At the r²SCAN level, AlInGa2PSb3 [P1] (P1 order with 50% unlike pairs) shows an energy relative to the Pm ordering of -1.858 meV/atom.
According to r2SCAN+D3(BJ)-ATM, W3MoTe8 [P-1] (remark: doubtful: it includes the strain energy of another functional's geometry) has an energy relative to the Pm ordering of -0.185 meV/atom.
At the HSE06 level, In4N3P [Cc] (remark: doubtful: it includes the strain energy of another functional's geometry) shows an energy relative to the Pm ordering of 5.045 meV/atom.
At the LDA level, Bi4SeSTe4 [C2/m] (C2/m chemical order, 100% hetero-pairs) (remark: doubtful: it includes the strain energy of another functional's geometry) shows an energy relative to the Pm ordering of 0.045 meV/atom.
According to HSE06, Mo2SSe3 [Cm] (remark: doubtful: it includes the strain energy of another functional's geometry) has an energy relative to the Pm ordering of 15.37 meV/atom.
According to rMS-RPBEl, SrBaH2Br4 [P1] (P1 chemical order, 58% hetero-pairs) (remark: doubtful: it includes the strain energy of another functional's geometry) has an energy relative to the Pm ordering of 3.944 meV/atom.
At the LDA level, InBiSb2S3Te3 [Cm] (Cm order with 67% unlike pairs) (remark: doubtful: it includes the strain energy of another functional's geometry) shows an energy relative to the Pm ordering of -1.107 meV/atom.
At the AM05 level, Ag2K2Rb2AsP [P1] (P1 chemical order, 67% hetero-pairs) (remark: doubtful: it includes the strain energy of another functional's geometry) shows an energy relative to the Pm ordering of 0.175 meV/atom.
At the LDA level, PdNiPt2Zr4 [P1] (P1 chemical order, 67% hetero-pairs) (remark: doubtful: it includes the strain energy of another functional's geometry) shows an energy relative to the Pm ordering of -2.194 meV/atom.
At the TM level, InAu2Sb [P-1] (remark: doubtful: it includes the strain energy of another functional's geometry) shows an energy relative to the Pm ordering of 2.364 meV/atom.
At the PBEsol+D3(BJ) level, In4TeS3 [C2/m] (Cm chemical order, 0% hetero-pairs) (remark: doubtful: it includes the strain energy of another functional's geometry) shows an energy relative to the Pm ordering of -3.097 meV/atom.
At the SevenNet-0 (machine-learned potential) level, Li2C2N2SeS [P1] (P1 chemical order, 56% hetero-pairs) shows an energy relative to the Pm ordering of 0.130 meV/atom.
According to r2SCAN+SOC, Mo3VB4 [Cmc21] (Cmc21 chemical order, 50% hetero-pairs) (remark: doubtful: it includes the strain energy of another functional's geometry) has an energy relative to the Pm ordering of 3.992 meV/atom.
At the GGA-PBEsol level, SnGaInZnN4 [Aem2] (Cm chemical order, 100% hetero-pairs) shows an energy relative to the Pm ordering of -39.55 meV/atom.
According to LDA, ZrMgK2Se3S [P1] (remark: doubtful: it includes the strain energy of another functional's geometry) has an energy relative to the Pm ordering of 5.390 meV/atom.
According to HSE06, Pb3GeSe4 [C2/m] (remark: doubtful: it includes the strain energy of another functional's geometry) has an energy relative to the Pm ordering of -5.024 meV/atom.